Calculations on V2Ti3ZrC6 (No. 12) with r²SCAN yield a lattice constant a of 10.17 angstrom, a unit cell dimension b of 3.065 angstrom, a lattice constant c of 8.685 angstrom, a density of 5.540 g/cm³, an average nearest-neighbor distance of 2.110 angstrom and a β angle of the conventional unit cell of 115.2 degrees.
With GGA-PBEsol, we obtain for a neutral Ta vacancy (V_Ta) in Nb6Ta2Ti (No. 12) (simulation box of 36 atoms) an electronic density of states near the Fermi level (within about 0.4 eV) of 1.370 states/eV per atom.
Calculations on Zr3HfC2N2 (No. 12) with r²SCAN yield an electronic density of states near the Fermi level (within about 0.4 eV) of 0.263 states/eV per atom.
Calculations on a neutral Cl vacancy (V_Cl) (2-fold site) in a sheet of AgAuCl4 (silver tetrachloroaurate) (simulation box of 36 atoms) with HSE06 yield a calculated largest spacing between adjacent energy levels near the Fermi level of 1.865 eV, a calculated energy separation between the highest filled and lowest empty states of 1.865 eV, a M_tot per cell of 1 μB and a maximum site-projected spin moment of 0.392 μB.
With r²SCAN, we obtain for Al12Ru (No. 204) an electronic density of states near the Fermi level (within about 0.4 eV) of 0.262 states/eV per atom.
Calculations on the (010) surface of Hg3Zn2Se2Te3 (Cm) (8.7 Å film) with GGA-PBEsol yield a surface energy per unit area of 0.19 J/m2.
Calculations on the (100) surface of MgH2OCl2 (Pnma) (8.8 Å film) with MACE-MPA-0 (machine-learned potential) yield a surface energy per unit area of 0.16 J/m2.
With LDA, we obtain for the (001) surface plane of Ta2Y2C3 (No. 12) (film thickness 5.4 Å) an electronic density of states near the Fermi level (within about 0.2 eV) of 0.748 states/eV per atom.
Calculations on the (311) surface plane of L1₂-ordered AgPt3 (film thickness 5.9 Å) with r2SCAN+SOC yield a surface energy per unit area of 1.79 J/m2.
Calculations on a neutral Ag vacancy (site 2 of 4) in AgAl (I4mm) (24-atom cell, Al-rich) with GGA-PBEsol yield an E_f of 0.76 eV.
Calculations on Sn2GaInCu12 (No. 187) with MACE-MPA-0 (machine-learned potential) yield an elastic tensor component C44 of 38.88 GPa, a frequency of the highest optical mode at Γ in the computed cell of 209.1 cm⁻¹, a mixing energy relative to Cu6InSn and Cu6GaSn in the P-6m2 structure of 2.048 meV per atom, a Poisson's ratio (Voigt–Reuss–Hill average) of 0.347, a polycrystalline P-wave velocity of 4.318 km/s and a vt (polycrystal) of 2.092 km/s.
Calculations on a neutral Ba vacancy (V_Ba) in CuIrBa2O6 (No. 87) (30-atom simulation cell, with respect to the elemental phases) with PET-OMat-S (machine-learned potential) (remark: not the ground state) yield an E_f of 6.74 eV.
Calculations on a neutral W vacancy (site 2 of 4) in W4STe7 (Cm) (24-atom cell, from the pure elements) with r2SCAN+rVV10 yield an E_f of 2.49 eV.
With PET-MAD-S 1.6 (machine-learned potential), we obtain for Pd3NbZr4 (No. 123) a volume per atom of 19.1 Å³/atom.
With r²SCAN, we obtain for Cr3Ni (Pm-3n) an electronic density of states near the Fermi level (within about 0.4 eV) of 1.348 states/eV per atom.
Calculations on AlZn8Mg3 (No. 8) with r2SCAN+D3(BJ) yield an electronic density of states near the Fermi level (within about 0.4 eV) of 0.257 states/eV per atom.